| crystal | functional | remark | result |
|---|---|---|---|
| Zn<sub>0.62</sub>Ga<sub>0.22</sub>In<sub>0.16</sub>O<sub>1.19</sub> glass | r²SCAN+rVV10 | a learned potential made the glass | density 5.742 g/cm³; Young's modulus 95.3 GPa; mean coordination of the cations 4.51; mean bond length 2.002 Å; formation energy -1.70 eV/atom |
| Ge<sub>0.11</sub>Te<sub>0.05</sub>Se<sub>0.84</sub> glass | r²SCAN with HSE06's shift | a learned potential made the glass; this method failed a lab check: Tauc gap, between like materials | theoretical Tauc gap 1.55 eV |
| amorphous As16Se48Te36 | r²SCAN+rVV10 | a learned potential made the glass | density 4.959 g/cm³; Young's modulus 16.9 GPa; mean coordination 2.23; mean bond length 2.555 Å; formation energy 0.0540 eV/atom |
| In<sub>0.58</sub>Mg<sub>0.22</sub>Ga<sub>0.1</sub>Sn<sub>0.1</sub>O<sub>1.44</sub> glass | r²SCAN with HSE06's shift | a learned potential made the glass | refractive index at 633 nm 2.038 |
| Zr<sub>0.41</sub>Hf<sub>0.37</sub>Ge<sub>0.22</sub>O<sub>2</sub> glass | r2SCAN meta-GGA | a learned potential made the glass | static dielectric constant 18.1 |
| amorphous Ti29Bi21Pb19Te31 oxide | r²SCAN+rVV10 | a learned potential made the glass | density 6.420 g/cm³; Young's modulus 48.6 GPa; mean coordination of the cations 5.11; mean bond length 2.174 Å; formation energy -1.90 eV/atom |
| In<sub>0.75</sub>W<sub>0.2</sub>Sn<sub>0.05</sub>O<sub>1.825</sub> glass | r²SCAN+rVV10 | a learned potential made the glass | density 6.999 g/cm³; Young's modulus 98.4 GPa; mean coordination of the cations 5.64; mean bond length 2.098 Å; formation energy -1.92 eV/atom |
| SiAlBO<sub>x</sub>N<sub>y</sub> glass (Si:Al:B = 59:27:14, O:N = 95:5) | r²SCAN+rVV10 | a learned potential made the glass | density 2.326 g/cm³; Young's modulus 74.9 GPa; mean coordination of the cations 3.91; mean bond length 1.641 Å; formation energy -2.82 eV/atom |
| Ga<sub>0.28</sub>Ge<sub>0.14</sub>Te<sub>0.58</sub> glass | r²SCAN+rVV10 | a learned potential made the glass | density 5.376 g/cm³; Young's modulus 29.4 GPa; mean coordination 3.13; mean bond length 2.681 Å; formation energy -0.188 eV/atom |
| Ge<sub>0.06</sub>Sb<sub>0.24</sub>Te<sub>0.7</sub> glass | a learned potential | - | density 5.935 g/cm³; number density 29.08 atoms/nm³; mean coordination 3.019 |
| amorphous Si13.2Al9.5P9.5Ba1.7O66.1 | r²SCAN with HSE06's shift | a learned potential made the glass | theoretical Tauc gap 7.16 eV; refractive index at 633 nm 1.500 |
| SiBaAlO<sub>x</sub>N<sub>y</sub> glass (Si:Ba:Al = 76:14:10, O:N = 84:16) | r²SCAN with HSE06's shift | a learned potential made the glass | theoretical Tauc gap 5.74 eV; refractive index at 633 nm 1.613 |
| Sb<sub>0.3</sub>Te<sub>0.24</sub>Se<sub>0.46</sub> glass | r²SCAN+rVV10 | a learned potential made the glass | density 5.358 g/cm³; Young's modulus 19.6 GPa; mean bond length 2.692 Å; formation energy -0.0938 eV/atom |
| Ge<sub>0.13</sub>Sb<sub>0.35</sub>Se<sub>0.16</sub>S<sub>0.36</sub> glass | r2SCAN meta-GGA | a learned potential made the glass | static dielectric constant 17.4 |
| amorphous Sb34Ge6Se60 | r²SCAN+rVV10 | a learned potential made the glass | density 4.990 g/cm³; Young's modulus 19.3 GPa; mean coordination 2.54; mean bond length 2.595 Å; formation energy -0.193 eV/atom |
| Bi<sub>0.44</sub>Te<sub>0.56</sub>O<sub>1.78</sub> glass | r²SCAN with HSE06's shift | a learned potential made the glass | theoretical Tauc gap 3.48 eV; refractive index at 633 nm 2.289 |
| ZrHfO<sub>x</sub>N<sub>y</sub> glass (Zr:Hf = 58:42, O:N = 73:27) | r2SCAN meta-GGA | a learned potential made the glass | static dielectric constant 24.1 |
| Nb<sub>0.47</sub>Bi<sub>0.24</sub>La<sub>0.15</sub>Zn<sub>0.14</sub>O<sub>1.9</sub> glass | r²SCAN+rVV10 | a learned potential made the glass | density 6.128 g/cm³; Young's modulus 71.3 GPa; mean coordination of the cations 5.78; mean bond length 2.168 Å; formation energy -2.60 eV/atom |
| AlSiO<sub>x</sub>N<sub>y</sub> glass (Al:Si = 74:26, O:N = 89:11) | r²SCAN with HSE06's shift | a learned potential made the glass | theoretical Tauc gap 5.45 eV; refractive index at 633 nm 1.687 |
| Zn<sub>0.5</sub>In<sub>0.36</sub>W<sub>0.14</sub>O<sub>1.46</sub> glass | r²SCAN+rVV10 | a learned potential made the glass | density 6.358 g/cm³; Young's modulus 87.6 GPa; mean coordination of the cations 4.87; mean bond length 2.037 Å; formation energy -1.79 eV/atom |
| Ge<sub>0.14</sub>Se<sub>0.58</sub>S<sub>0.28</sub> glass | r²SCAN with HSE06's shift | a learned potential made the glass; this method failed a lab check: Tauc gap, between like materials | theoretical Tauc gap 1.92 eV |
| amorphous Ge32Se34Te34 | r²SCAN+rVV10 | a learned potential made the glass | density 4.863 g/cm³; Young's modulus 19.9 GPa; mean coordination 2.63; mean bond length 2.517 Å; formation energy -0.0712 eV/atom |
| Si<sub>0.85</sub>La<sub>0.15</sub>O<sub>1.925</sub> glass | a learned potential | - | density 2.801 g/cm³; number density 65.38 atoms/nm³; mean coordination of the cations 4.356 |
| Si<sub>0.76</sub>Sr<sub>0.14</sub>Al<sub>0.05</sub>B<sub>0.05</sub>O<sub>1.81</sub> glass | r2SCAN meta-GGA | a learned potential made the glass | static dielectric constant 5.30 |